DFT results

r2SCAN+rVV10 run on SiMe3(NMe2) adsorbed on bare bixbyite Y2O3(111), coverage 0.52 × 10¹⁴ cm⁻², molecular state (remark: not checked against measurements) finished: E_ads (negative for stable adsorption) = -1.36 eV
RPBE//rev-vdW-DF2 run on dissociation of adsorbed SiH(CH3)2 into adsorbed Si(CH3)2 and H on Ru(0001) (remark: not checked against measurements) finished: ΔE_rxn (species adsorbed separately) = -0.03 eV
HSE06 ΔSCF on r2SCAN+rVV10 geometries run on α-cristobalite SiO2(101) with 4.9 single silanols per nm², C atom (bonded to 3 H and In; one of 3 alike) of intact adsorbed InMe3, coverage 0.61 per nm² (remark: its lab check passed, but had no case like this) finished: C 1s core ionization energy (relative to the vacuum level of the surface with no adsorbate, calibrated using one experimental peak) = 288.62 eV
ωB97M-V//r2SCAN+rVV10 run on clean p(2×2) Ge(100) with tilted (buckled) surface dimers and adsorbed SiH2Cl2, coverage 0.78 × 10¹⁴ cm⁻², molecular state (remark: the same calculation in r2SCAN+rVV10 missed its lab check; at best metastable, as a reacted form is lower in r2SCAN+rVV10) finished: E_ads (negative for stable adsorption) = -0.55 eV
ωB97M-V without VV10//ωB97X-D3(BJ) run on gaseous AsF2Br, name: bromodifluoroarsine (remark: not checked against measurements) finished: average static electronic dipole polarizability = 7.84 Å³
ωB97M-V//ωB97X-D3(BJ) run on gas-phase DEA channel Mo(CO)4(PF3) + e⁻ → Mo(CO)3(PF3)⁻ + CO (remark: not checked against measurements) finished: 0 K thermochemical limit for the reaction = -0.19 eV
r2SCAN+rVV10 run on single Li atom on free-standing monolayer 1H-MoTe2 with one Te of the top layer substituted by O, at the top of the penetration barrier finished: sheet deformation energy = 1.61 eV
DFT (PBEsol) run on a 5-atom Ir cluster on bare α-Al2O3(0001), unreacted with the surface (remark: the same calculation in r2SCAN+rVV10 missed its lab check; the flat form isn't level) finished: energy of the heaped or upright form less the flat-lying form = -0.16 eV
r2SCAN+rVV10//rev-vdW-DF2 run on Si2 adspecies on the Si-terminated (011) surface of IrSi (cell axes b < a < c) (remark: the same calculation in rev-vdW-DF2 missed its lab check) finished: E_f (vs. SiH4(g), H2(g)) = -1.11 eV
ωB97X-D3(BJ) run on gaseous Cu(CNMe), name: (methyl isocyanide)copper finished: Cu–C distance (center to ligand) = 1.949 Å
optB88-vdW//PBE0-D3(BJ) run on gas-phase reaction CH2CHC(O)CHCHCCH → CH2CHCO + CHCHCCH (remark: not checked against measurements) finished: ΔH_rxn at 298 K = 381.5 kJ/mol
r2SCAN+rVV10 run on Y-doped wurtzite Al0.75Sc0.25N with Y on 16.7% of cation sites, (0001) film, -1% epitaxial strain, one Al28Sc12Y8N48 SQS supercell (remark: this method missed its lab check) finished: thickness-extensional coupling factor squared, k_t² = 16.9 %
ωB97M-V//ωB97X-D3(BJ) run on gas-phase ion-pair formation e⁻ + PbMe2 → PbMe⁺ + CH3⁻ + e⁻ (remark: not checked against measurements) finished: 0 K thermochemical limit for the reaction = 8.56 eV
PBEsol on HSE06 geometries run on 4H-SiC (No. 186), (N(C) + F(i)) complex, 4H polytype, charge +1, spin 1/2, on the quasi-cubic site of C, about Cs symmetry, nucleus: Si with 4 C at 1.87 to 1.88 Å, 3.94 Å from the atom with the most spin, mean of 2 alike (remark: this charge is never the stable one; rough, as it's sensitive to the k-mesh; the isotropic part lacks core polarization) finished: ²⁹Si a_iso = -4.86 MHz, anisotropic HF interaction constant b for ²⁹Si (defined by A∥ = a + 2b) = -1.35 MHz
DFT (r2SCAN) run on amorphous InGaZnO4 with a low mass density of 4.75 g cm⁻³, In atom (neighbours O at 1.97, 2.03, 2.08 and 2.22 Å; nearest metal Zn at 2.90 Å; 2.39 Å from the defect) at an O vacancy holding two H (charge +1; as two H on metals; the missing O was bonded to 2 In and 1 Ga; nearest metals Ga at 1.7 Å, In at 2.0 Å, In at 2.4 Å, Ga at 3.3 Å and Zn at 3.9 Å) (remark: a learned potential made the glass; the structure isn't a minimum in HSE06; this form is never the stable one in HSE06) finished: atomic s spin population ρs in the PAW sphere = -0.002 electrons, p spin population ρp inside the atom's PAW sphere = -0.003 electrons, on-site d spin population (PAW sphere) = 0.000 electrons
CCSD(T)//ωB97X-D3(BJ) run on gas-phase reaction of MoI4 with NH3 giving the oxidative-addition product MoH(NH2)I4 (remark: the same calculation in ωB97M-V missed its lab check on activation energies; its basis overbinds saddles with such heavy atoms, so the barrier is probably too low) finished: enthalpy barrier at 298 K with respect to the free reactants on the singlet potential energy surface = 135.0 kJ/mol
hybrid DFT (HSE06) run on zinc-blende BP (F-43m), Ru on B's site finished: closest ruthenium–phosphorus distance, charge state +1 = 2.15 Å, Ru off-site displacement, q = +1 = 0.08 Å, closest ruthenium–phosphorus distance, charge state 0 = 2.15 Å, Ru off-site displacement, q = 0 = 0.13 Å, closest ruthenium–phosphorus distance, charge state -1 = 2.13 Å, Ru off-site displacement, q = -1 = 0.33 Å
DFT (r2SCAN) run on oxygen interstitial (O_i) in amorphous In2O3, at a site where it relaxes in charge state 0 to a peroxide ion, with O–In bonds of 2.22, 2.28 and 2.34 Å on one O and 2.15 and 2.51 Å on the other (remark: a learned potential made the glass; not checked against measurements, and a related check on crystals missed; the RPA puts such levels lower in energy; one site in one model) finished: (−2/0) transition level below the conduction band = 0.24 eV
DD-PBE0 + transition-state theory with r2SCAN prefactors run on oxygen vacancy in 2:3:1 amorphous In-Ga-Zn oxide (In:Ga:Zn cation ratio), structure 5, 174 atoms per cell (remark: a learned potential made the glass; not checked against measurements) finished: defect diffusivity at 100 °C in charge state +2, as log10(D in cm²/s) = -21.4, defect diffusivity at 200 °C in charge state +2, as log10(D in cm²/s) = -17.2, defect diffusivity at 300 °C in charge state +2, as log10(D in cm²/s) = -14.6, defect diffusivity at 400 °C in charge state +2, as log10(D in cm²/s) = -12.7
r2SCAN-D4//ωB97X-D3(BJ) run on gas-phase dissociative ionization e⁻ + Mo(O)MeCl → MoOCl⁺ + CH3 + 2 e⁻ (remark: not checked against measurements) finished: 0 K thermochemical limit for the reaction = 11.03 eV
DFT (r2SCAN) run on oxygen vacancy in amorphous In–Ga–O (In:Ga = 1:1), structure 5, 180 atoms per cell (remark: a learned potential made the glass; not checked against measurements) finished: migration energy for long-range transport measured from the global-minimum site, charge state +2 = 1.07 eV
transition-state theory on r2SCAN+rVV10 run on Si22C22O33H66 supercell representing low-k OSG (SiCOH) with one terminal methyl per Si, reaction Si-O + HF → Si-F + H-O of one molecule with one Si-O bond, one bond selected for low ETS, r = 1.64 Å, θ(Si–O–Si) = 137°, nearest neighbors of attacked Si: 2 O and 2 C, of leaving O: 2 Si (remark: not checked against measurements; the glass is a bond-switching model; the highest of 2 saddles; no tunnelling or back reaction) finished: log10 of the pre-exponential factor in s⁻¹ at 25 °C, including the zero-point contribution = 12.7, log10(k/s⁻¹) at 400 °C, with the molecule already next to the bond = 4.2, reaction rate per bond at 400 °C in equilibrium with a gas reservoir at 1 bar (log10 of the value in s⁻¹) = 0.9, log10 of the pre-exponential factor in s⁻¹ at 400 °C, including the zero-point contribution = 12.3, log10(k/s⁻¹) at 900 °C, with the molecule already next to the bond = 7.5, reaction rate per bond at 900 °C in equilibrium with a gas reservoir at 1 bar (log10 of the value in s⁻¹) = 2.9
a mean-field microkinetic model on rev-vdW-DF2 (worse than guessing on published processes) run on thermal ALD of Mo on Mo(110) using Mo(CH2CHCHCH2)3 and O3, doses: 10 Pa for 2 s then 100 Pa for 10 s, with 5 s purges (remark: this model missed its lab check; depends on steps whose barriers are unknown; the precursor already loosens a ligand as it lands; the model has no sink for the precursor's carbon, so any that stays limits growth; saturation is unsure, as dense layers rebuild the surface; no growth of Mo, with solid MoO2 favoured; that may be false, as this functional puts deposition too far uphill) finished: net Mo deposition per ALD cycle at 200 °C = 0.00 atoms/nm², net Mo deposition per ALD cycle at 300 °C = 0.00 atoms/nm²
one-shot HSE06 on r2SCAN+rVV10 orbitals and geometries run on a free-standing (010) film of 6 cation layers cut from monoclinic (P21/c) HfO2, with 2 HF taken up on each face per 26 Å² cell (remark: not checked against measurements; sensitive to the arrangement of H; the k-mesh can miss a band edge) finished: ionization energy averaged over both surfaces = 8.38 eV, electron affinity χ (two-surface average) = 2.43 eV, calculated band gap Eg (counting any surface states) = 5.95 eV